Calculated properties

Formula  Symmetry  System  Functional  Remark  Result
wurtzite BP  P63mc  -  GGA-PBEsol  -  orientationally averaged effective hole mass (harmonic average) 0.361 m_0
C9Cl5N  P-1  -  TASK  -  orientationally averaged effective hole mass (harmonic average) 3.314 m_0
FHLa2S2  P-6m2  using the La2Se2HF cell parameters  r²SCAN  -  orientationally averaged effective hole mass (harmonic average) 1.115 m_0; isotropic shear modulus μ (Hill approximation) 37.25 GPa; Hill-averaged Young's modulus 93.29 GPa; elastic stiffness c11 133.7 GPa; elastic stiffness c12 63.66 GPa
LaScAl2O6  P4/mmm  +2.25% shear strain between [100] and [001]  mBJ  -  orientationally averaged effective hole mass (harmonic average) 0.902 m_0
MgS4Se2Zn5  P3m1  at 1 GPa  AK13  -  orientationally averaged effective hole mass (harmonic average) 0.604 m_0
As2Sr3  Fdd2  -  HISS  doubtful  orientationally averaged effective hole mass (harmonic average) 1.955 m_0
C4H12Si  Pnma  at 8 GPa  non-SCC DFTB+LJ (tight binding)  doubtful  orientationally averaged effective hole mass (harmonic average) 5.835 m_0
BaSn2Te3  P-3m1  P3m1-ordered, unlike-pair fraction 33%  r²SCAN  -  orientationally averaged effective hole mass (harmonic average) 0.206 m_0; total energy with respect to the P-3m1 configuration with 33% unlike-atom pairs -1.583 meV/atom